First-principles data

Calculations on dissociative electron ionisation of isolated HfCl(NH<sub>3</sub>) (products: HfCl, NH<sub>3</sub>⁺, 2 e⁻) with ωB97M-V//ωB97X-D3(BJ) (remark: not checked against measurements) yield a thermochemical threshold energy at 0 K of 11.18 eV.
Calculations on CH3CHC(O)CCHCHC adsorbed on Ir(111) with r2SCAN+rVV10//rev-vdW-DF2 (remark: the same calculation in rev-vdW-DF2 missed its lab check) yield a formation energy (against CH4(g), H2O(g) and H2(g)) of 7.25 eV.
Calculations on gaseous Si(CF3)2 (name: bis(trifluoromethyl)silicon) with ωB97M-V without VV10//ωB97X-D3(BJ) (remark: not checked against measurements) yield a mean static electronic polarizability of 8.94 Å³.
Calculations on SiCl<sub>3</sub>CH<sub>3</sub>* → SiCl<sub>2</sub>CH<sub>3</sub>* + Cl* on Mo(110) with rev-vdW-DF2 (remark: this method missed its lab check; the saddle is mainly another motion than the bond's breaking) yield an activation barrier from the adsorbed reactant of 0.22 eV and an energy of the transition state relative to the gas-phase reactant of -0.47 eV.